Computed values

Lu6TeS12 (space group R-3) was studied in r2SCAN, where its mean atomic volume equals 22.7 Å³/atom.

Ca3Cd (space group Pm-3m) was studied in r²SCAN+SOC, where its mean atomic volume equals 34.1 Å³/atom.

Within OFR2, VCuAl (space group P4/nmm) is found to have a mean atomic volume of 13.1 Å³/atom.

Pd4S (space group P-421c) was studied in r²SCAN+SOC, where its mean atomic volume equals 14.9 Å³/atom.